Computed values

r2SCAN run on NiSi3 (No. 11) finished: average energy of a set of vacancies = 0.44 eV
r2SCAN run on ZrWTc2 (No. 225) finished: average energy of a set of vacancies = 2.37 eV
r2SCAN run on La2Ni9Al (No. 65) finished: average energy of a set of vacancies = 1.35 eV
r2SCAN run on AcNiSn (Pnma) finished: average energy of a set of vacancies = 1.14 eV